hybrid DFT (HSE06) gives ZrAuRh (I4mm, no. 107) (remark: doubtful: it includes the strain energy of another functional's geometry) a formation energy per atom of -0.80 eV per atom.

hybrid DFT (HSE06) gives palladium selenite (P2_1/m, no. 11) (-2.4% (001) biaxial strain, out-of-plane dimension fixed) a theoretical minimum vertical band gap of 3.062 eV.

SevenNet-0 (machine-learned potential) predicts that RuPtO4 (Cmmm, no. 65) (under biaxial strain of +2.4% in the (001) plane) has an atomic volume of 11.3 Å^3/atom.

hybrid DFT (HSE06) gives Rb2CdZnSb2 (P-6m2) an electron effective mass m* of 0.06 mₑ.

DFT-PBEsol gives BaSrGa2Sn2 (P4mm, no. 99) (using the BaSrGa2Al2 cell parameters) a ρλ product along [001] of 35.11 10⁻¹⁶ Ω m².

AM05 gives HfNi2Si2 (I4/mmm, no. 139) an atomic volume of 13.2 Å^3/atom.

r²SCAN+rVV10 predicts that YScP2 (P4/mmm, no. 123) has an atomic volume of 20.9 Å^3/atom.

optB88-vdW predicts that Mg2YAg3 (P4/mmm, no. 123) has a theoretical band gap of 0.00 eV.

r²SCAN+SOC predicts that BaRh2O6 (P-31m) (on the lattice of CaRh2O6) has a D(E) averaged from about 0.2 eV below to about 0.2 eV above E_F of 0.483 states/eV per atom.

MACE-MPA-0 (machine-learned potential) predicts that Nb2GaC MAX phase (P63/mmc) has an atomic volume of 14.8 Å^3/atom.

DFT-PBEsol predicts that MnGa4 (Im-3m, no. 229) (under biaxial strain of -1% in the (111) plane) has a magnetization M of 0.00 μB per atom.

r²SCAN+SOC predicts that Pd3PtPb4 (Pm, no. 6) (using the Pd3PtSn4 cell parameters) has a D(E) averaged from about 0.2 eV below to about 0.2 eV above E_F of 0.295 states/eV per atom.

DFT (r2SCAN) gives Mg2NiIr (Fm-3m, no. 225) an elastic modulus C44 of 94.88 GPa, a Voigt-Reuss-Hill Poisson ratio ν_VRH of 0.288, a v_L (polycrystal) of 4.943 km s⁻¹, a transverse wave speed c_T in a polycrystalline solid of 2.696 km s⁻¹ and a Debye temperature derived from elastic moduli of 369.7 K.

hybrid DFT (HSE06) predicts that CdZn3Se2Te2 (R3m, no. 160) (uniaxial strain ∥ [11-20]: +1.5%) has a theoretical band gap of 0.86 eV.

hybrid DFT (HSE06) gives GaAl4BAs6 (Cm) (on the lattice of GaAl4BP6) a theoretical band gap of 1.41 eV.

DFT (r2SCAN) predicts that Fe3RuAl8 (Immm, no. 71) has a shear modulus (VRH average) of 130.5 GPa, a polycrystalline Young's modulus (Hill) of 311.2 GPa, a highest Γ-point phonon frequency of the simulation cell of 478.9 1/cm, an E_mix (ref. RuAl2 and FeAl2, both I4/mmm) of 12.24 meV/atom, a Voigt-Reuss-Hill Poisson ratio ν_VRH of 0.193 and a v_L (polycrystal) of 8.085 km s⁻¹.

RPA@r²SCAN gives B2 TiIr a total energy with respect to the Cmmm structure of 103.4 meV/atom.

optB88-vdW predicts that BePb4SSe4 (R3m) has a theoretical band gap of 0.58 eV.

PET-OMat-S (machine-learned potential) gives VNi2Al3 (P4/mmm) a shear modulus (VRH average) of 74.19 GPa, a polycrystalline Young's modulus (Hill) of 191.2 GPa, an elastic modulus C11 of 234.0 GPa, an elastic modulus C12 of 88.47 GPa, an elastic modulus C13 of 133.2 GPa and an elastic modulus C33 of 179.3 GPa.

DFT-PBEsol gives Hg3S2Se (R3m, no. 160) a bulk modulus B_0 of 57 GPa.

SevenNet-l3i5 (machine-learned potential) gives CoPt2Ni2 (I4mm, no. 107) a formation energy per atom of -0.06 eV per atom.

DFT-PBEsol gives Cd2Hg4Se3S3 (P1, no. 1) a shear modulus (VRH average) of 14.95 GPa, a polycrystalline Young's modulus (Hill) of 41.16 GPa, a highest Γ-point phonon frequency of the simulation cell of 275.1 1/cm, an E_mix (ref. CdHg2S3 and CdHg2Se3, both Cmc21) of -0.748 meV/atom, a Voigt-Reuss-Hill Poisson ratio ν_VRH of 0.376 and a v_L (polycrystal) of 3.278 km s⁻¹.

hybrid DFT (HSE06) predicts that 6H-SiC (P63mc) has a theoretical minimum vertical band gap of 4.127 eV. Experimentally, SiC (cubic, F-43m) has a smallest direct gap of 6.0 eV (300 K).

SCAN0 predicts that SrBi2O6 (P-31m, no. 162) has a theoretical minimum vertical band gap of 3.788 eV.